DFT results

1. P42/mnm IrO2(110) on Amm2 BaTiO3(100): r²SCAN+rVV10 with HSE06 band edges (remark: this method failed a lab check: a barrier's change between two metals on one substrate) ΦBn 1.40 eV, ΦBp 2.11 eV